{"compound": "Cu4 P3 S4", "space_group": "P-1", "method": "M08-SO", "calculated minimum direct energy gap [eV]": 4.678}
{"compound": "Cu2HfTe3", "space_group": "P21/m", "method": "r2SCAN+D3(BJ)", "remark": "doubtful: the gap is so narrow that the bands may be crossed or inverted", "calculated minimum direct energy gap [eV]": 0.166}